crystal	space group	theory	volumetric mass density [g/cm3]	energy relative to competing phases [meV/atom]	cohesive energy E_c [eV per atom]	density of states at the Fermi level [per eV per atom]
Ni6SnSb	Pmm2, #25	r2SCAN meta-GGA	9.82	22	4.30	0.63
Ca7Sn3O2	Cmmm, #65	r2SCAN meta-GGA	3.94	90	4.04	0.34